Simulation summary

1. PrRbSe4Si (P21, No. 4): r2SCAN+rVV10 formation energy -1.46 eV atom⁻¹
2. Hf2LuMgN4 (Imma, No. 74): PBEsol formation energy -1.75 eV atom⁻¹
3. chalcopyrite BeN2Sn, temperature: 300: r2SCAN+rVV10 c-axis phonon thermal conductivity κph at T = 300 K (Boltzmann transport equation, r²SCAN meta-GGA) 26.51 W/mK
4. Ca3PbSe4 (Pm-3m): r2SCAN+rVV10 atomic volume 26.7 A^3/atom